DFT results

According to r2SCAN+rVV10, the etch step (*O)Si(OH)3 + H2O(g) + H2O(g) → *OH + H2O(g) + Si(OH)4(g) (H2O breaking the last Si-O back bond, with a second H2O as the proton's relay; once the site has reacted with 2 H2O) on α-cristobalite SiO2(101) with 4.9 single silanols per nm² (1.63 nm² cell) (remark: the saddle covers only a later part of the step) has an atomic charge of the reacting Si atom at the transition state from Bader analysis of 3.33 e.
At the r2SCAN+rVV10 level, the reaction Mo(CO)6 → MoC6O6(NH2)* (in which the surface's Si-N bond parts, with what it took from the surface in brackets) at a full inhibitor layer of CF3COOH (bound by CF3COOH + NH2* → C2O2F3* + NH3; 3.4 per nm²) on amorphous Si3N4 with 4.3 NH2 and 4.3 NH per nm² (1.16 nm² cell) (remark: one patch of a glass that a learned potential made; the slab has a lower form) shows an atoms-in-molecules (AIM) charge of the reacting Si atom at the transition state of 3.18 e, an atoms-in-molecules (AIM) charge of the reacting N atom at the transition state of -1.67 e, an atoms-in-molecules (AIM) charge of the reacting C atom at the transition state of 0.91 e and an atoms-in-molecules (AIM) charge of the reacting O atom at the transition state of -1.30 e.